First-principles data

a-Ge–Te–Se (50 at.% Ge, 20 at.% Te and 30 at.% Se) | r2SCAN+rVV10 (remark: a learned potential made the glass; this method failed its lab check; its conductivities tend to be low) | κAF at 100 K: 0.166 W m⁻¹ K⁻¹ | κAF at 150 K: 0.176 W m⁻¹ K⁻¹ | κAF at 200 K: 0.180 W m⁻¹ K⁻¹ | κAF at 250 K: 0.182 W m⁻¹ K⁻¹ | κAF at 400 K: 0.184 W m⁻¹ K⁻¹ | κAF at 500 K: 0.185 W m⁻¹ K⁻¹
a-C-Si-H (25 at.% Si and 23 at.% H, balance C, density 2.574 g/cm³) | r2SCAN+rVV10 (remark: a learned potential made the glass; this method failed its lab check; its conductivities tend to be low) | κAF at 600 K: 1.31 W m⁻¹ K⁻¹
a-Al0.36Na0.31Si0.17Zr0.16O1.355 | r2SCAN+rVV10 (remark: a learned potential made the glass; this method failed its lab check; its conductivities tend to be low) | κAF at 600 K: 1.00 W m⁻¹ K⁻¹
amorphous Sn57Zn43 oxide | r2SCAN+rVV10 (remark: a learned potential made the glass; this method failed its lab check; its conductivities tend to be low) | κAF at 100 K: 0.460 W m⁻¹ K⁻¹ | κAF at 150 K: 0.609 W m⁻¹ K⁻¹ | κAF at 200 K: 0.711 W m⁻¹ K⁻¹ | κAF at 250 K: 0.781 W m⁻¹ K⁻¹ | κAF at 400 K: 0.891 W m⁻¹ K⁻¹ | κAF at 500 K: 0.924 W m⁻¹ K⁻¹
a-Ge–Te–Se (50 at.% Ge, 25 at.% Te and 25 at.% Se) | r2SCAN+rVV10 (remark: a learned potential made the glass; this method failed its lab check; its conductivities tend to be low) | κAF at 600 K: 0.183 W m⁻¹ K⁻¹
a-Y0.43Zr0.43Hf0.14O1.785 | r2SCAN+rVV10 (remark: a learned potential made the glass; this method failed its lab check; its conductivities tend to be low) | κAF at 100 K: 0.477 W m⁻¹ K⁻¹ | κAF at 150 K: 0.668 W m⁻¹ K⁻¹ | κAF at 200 K: 0.801 W m⁻¹ K⁻¹ | κAF at 250 K: 0.892 W m⁻¹ K⁻¹ | κAF at 400 K: 1.03 W m⁻¹ K⁻¹ | κAF at 500 K: 1.07 W m⁻¹ K⁻¹
a-In0.06Ge0.23Se0.71 | r2SCAN+rVV10 (remark: a learned potential made the glass; this method failed its lab check; its conductivities tend to be low) | κAF at 100 K: 0.125 W m⁻¹ K⁻¹ | κAF at 150 K: 0.133 W m⁻¹ K⁻¹ | κAF at 200 K: 0.137 W m⁻¹ K⁻¹ | κAF at 250 K: 0.139 W m⁻¹ K⁻¹ | κAF at 400 K: 0.141 W m⁻¹ K⁻¹ | κAF at 500 K: 0.142 W m⁻¹ K⁻¹
a-Ga0.34In0.33Zn0.33O1.33 | r2SCAN+rVV10 (remark: a learned potential made the glass; this method failed its lab check; its conductivities tend to be low) | κAF at 600 K: 0.873 W m⁻¹ K⁻¹
a-Ti0.9Ge0.1O2 | r2SCAN+rVV10 (remark: a learned potential made the glass; this method failed its lab check; its conductivities tend to be low) | κAF at 600 K: 1.40 W m⁻¹ K⁻¹
a-ZrAlHfLaOxNy (Zr:Al:Hf:La = 64:17:14:5, O:N = 62:38) | r2SCAN+rVV10 (remark: a learned potential made the glass; this method failed its lab check; its conductivities tend to be low) | κAF at 600 K: 1.05 W m⁻¹ K⁻¹
a-Hf0.48Y0.35Al0.11Ti0.06O1.77 | r2SCAN+rVV10 (remark: a learned potential made the glass; this method failed its lab check; its conductivities tend to be low) | κAF at 600 K: 0.986 W m⁻¹ K⁻¹
amorphous Sn57Zn27Mg16 oxide | r2SCAN+rVV10 (remark: a learned potential made the glass; this method failed its lab check; its conductivities tend to be low) | κAF at 600 K: 0.927 W m⁻¹ K⁻¹
amorphous Si68Nb27La5 oxide | r2SCAN+rVV10 (remark: a learned potential made the glass; the cells have voids; this method failed its lab check; its conductivities tend to be low) | κAF at 100 K: 0.364 W m⁻¹ K⁻¹ | κAF at 150 K: 0.482 W m⁻¹ K⁻¹ | κAF at 200 K: 0.562 W m⁻¹ K⁻¹ | κAF at 250 K: 0.621 W m⁻¹ K⁻¹ | κAF at 400 K: 0.730 W m⁻¹ K⁻¹ | κAF at 500 K: 0.771 W m⁻¹ K⁻¹
a-Ge0.43Sb0.25Se0.32 | r2SCAN+rVV10 (remark: a learned potential made the glass; this method failed its lab check; its conductivities tend to be low) | κAF at 100 K: 0.170 W m⁻¹ K⁻¹ | κAF at 150 K: 0.181 W m⁻¹ K⁻¹ | κAF at 200 K: 0.186 W m⁻¹ K⁻¹ | κAF at 250 K: 0.188 W m⁻¹ K⁻¹ | κAF at 400 K: 0.190 W m⁻¹ K⁻¹ | κAF at 500 K: 0.191 W m⁻¹ K⁻¹
a-Ag0.05As0.37S0.58 | r2SCAN+rVV10 (remark: a learned potential made the glass; this method failed its lab check; its conductivities tend to be low) | κAF at 600 K: 0.206 W m⁻¹ K⁻¹
amorphous Ta71Hf29 oxide | r2SCAN+rVV10 (remark: a learned potential made the glass; this method failed its lab check; its conductivities tend to be low) | κAF at 600 K: 0.842 W m⁻¹ K⁻¹